{"compound": "Pt2Al3", "space_group": "P-3m1", "method": "HSE", "remark": "not checked against measurements", "(ρ₀λ)_a, constant mean free path [×10⁻¹⁶ Ω m²]": 14.3, "(ρ₀λ)_c, constant mean free path [×10⁻¹⁶ Ω m²]": 28.3, "(ρ₀λ)_avg, average over transport directions, constant mean free path [×10⁻¹⁶ Ω m²]": 17.1}